First-principles data

Compound; System; Method; Remark; Sphere-projected magnetic moment of the leaving fragment at 13.72 fs [Bohr magnetons]; Sphere-projected magnetic moment of the leaving fragment at 25.44 fs [Bohr magnetons]; Sphere-projected magnetic moment of the leaving fragment at 41.09 fs [Bohr magnetons]; Sphere-projected magnetic moment of the leaving fragment at 58.63 fs [Bohr magnetons]; Sphere-projected magnetic moment of the leaving fragment at 76.63 fs [Bohr magnetons]; Sphere-projected magnetic moment of the leaving fragment at 103.55 fs [Bohr magnetons]
fluorinated m-HfO2(001), 7.6 F nm⁻² in bridging sites; recoil ejection of Hf from the surface, kick along the outward normal to the Hf atom, which has 4 Hf-O and 2 Hf-F bonds to the surface and lies 1.13 Å below the highest atom, 1.06 nm² cell at 0 K, one trajectory after a recoil of 17.35 eV, the departing fragment being the kicked atoms with any ligands that hung on them, less any that have broken away; r2SCAN molecular dynamics; may be off, as the trajectory didn't conserve energy well; 0.00; 0.00; 0.00; 0.00; 0.00; 0.00